Q: What does r2SCAN meta-GGA give for Ti2ZnSb3 in P-4m2?
A: The Ti-3d N(E_F) per eV per Ti atom is 1.16, the Zn-3d N(E_F) per eV per Zn atom is 0.015, the Sb-5s N(E_F) per eV per Sb atom is 0.006 and the Sb-5p N(E_F) per eV per Sb atom is 0.19.

Task: estimate the r²SCAN+rVV10 result for the Pt-Bi compound PtBi3 in Im-3, no. 204.
Answer: Pt-5d N(E_F) per eV per Pt atom 0.40, Bi-6s N(E_F) per eV per Bi atom 0.088 and Bi-6p N(E_F) per eV per Bi atom 0.46

Q: What does r2SCAN meta-GGA give for the yttrium nickel silicide Y3Ni7Si2 in R-3m, no. 166?
A: The Y-4d N(E_F) per eV per Y atom is 0.55, the Ni-3d N(E_F) per eV per Ni atom is 0.68 and the Si-3p N(E_F) per eV per Si atom is 0.37.

Q: What does r2SCAN meta-GGA give for the palladium phosphide Pd5P2 in C2/c, no. 15?
A: The Pd-4d N(E_F) per eV per Pd atom is 0.19 and the P-3p N(E_F) per eV per P atom is 0.32.

Q: What does r²SCAN+rVV10 give for the manganese hafnium telluride MnHfTe4 in P2/m, no. 10?
A: The Mn-3d N(E_F) per eV per Mn atom is 0.33, the Hf-5d N(E_F) per eV per Hf atom is 0.38, the Te-5s N(E_F) per eV per Te atom is 0.009 and the Te-5p N(E_F) per eV per Te atom is 0.46.

Task: estimate the r2SCAN meta-GGA result for Ti3CBi in Cmcm, no. 63.
Answer: Ti-3d N(E_F) per eV per Ti atom 0.85, C-2p N(E_F) per eV per C atom 0.030, Bi-6s N(E_F) per eV per Bi atom 0.008 and Bi-6p N(E_F) per eV per Bi atom 0.16

Q: What does r2SCAN meta-GGA give for Y3In5 in Cmmm?
A: The Y-4d N(E_F) per eV per Y atom is 0.64, the In-5s N(E_F) per eV per In atom is 0.056 and the In-5p N(E_F) per eV per In atom is 0.25.

Q: What does r2SCAN meta-GGA give for the Ti-Pd compound TiPd8 in I4/mmm, no. 139?
A: The Ti-3d N(E_F) per eV per Ti atom is 0.41 and the Pd-4d N(E_F) per eV per Pd atom is 0.86.

Task: estimate the r2SCAN meta-GGA result for the Ta-Zn compound TaZn3 in Pm-3m, no. 221.
Answer: Ta-5d N(E_F) per eV per Ta atom 0.85 and Zn-3d N(E_F) per eV per Zn atom 0.012

Task: estimate the r2SCAN meta-GGA result for the Ba-Sr-Au compound BaSr3Au in Pm-3m, no. 221.
Answer: Ba-5d N(E_F) per eV per Ba atom 1.44, Sr-4d N(E_F) per eV per Sr atom 0.59 and Au-5d N(E_F) per eV per Au atom 0.027

Q: What does r²SCAN+rVV10 give for Pd2VSe3 in P21/m?
A: The Pd-4d N(E_F) per eV per Pd atom is 0.58, the V-3d N(E_F) per eV per V atom is 0.67 and the Se-4p N(E_F) per eV per Se atom is 0.53.

Task: estimate the r2SCAN meta-GGA result for the Sc-Co-Pt-Ga compound ScCoPtGa in F-43m, no. 216.
Answer: Sc-3d N(E_F) per eV per Sc atom 0.35, Co-3d N(E_F) per eV per Co atom 0.20, Pt-5d N(E_F) per eV per Pt atom 0.11, Ga-4s N(E_F) per eV per Ga atom 0.027 and Ga-4p N(E_F) per eV per Ga atom 0.21

Q: What does r2SCAN meta-GGA give for ZrVMn4 in R3m?
A: The Zr-4d N(E_F) per eV per Zr atom is 0.80, the V-3d N(E_F) per eV per V atom is 0.80 and the Mn-3d N(E_F) per eV per Mn atom is 0.53.

Task: estimate the r2SCAN meta-GGA result for the Hf-Zr-Zn compound HfZrZn17 in R3m, no. 160.
Answer: Hf-5d N(E_F) per eV per Hf atom 0.88, Zr-4d N(E_F) per eV per Zr atom 0.97 and Zn-3d N(E_F) per eV per Zn atom 0.006

Task: estimate the r2SCAN meta-GGA result for the Y-Ir-Zn-Al compound Y2Ir2ZnAl in Ibam, no. 72.
Answer: Y-4d N(E_F) per eV per Y atom 0.60, Ir-5d N(E_F) per eV per Ir atom 0.37, Zn-3d N(E_F) per eV per Zn atom 0.011 and Al-3p N(E_F) per eV per Al atom 0.52

Task: estimate the r²SCAN+rVV10 result for BaPdAuBi2 in P21/m.
Answer: Ba-5d N(E_F) per eV per Ba atom 0.34, Pd-4d N(E_F) per eV per Pd atom 0.34, Au-5d N(E_F) per eV per Au atom 0.090, Bi-6s N(E_F) per eV per Bi atom 0.037 and Bi-6p N(E_F) per eV per Bi atom 0.52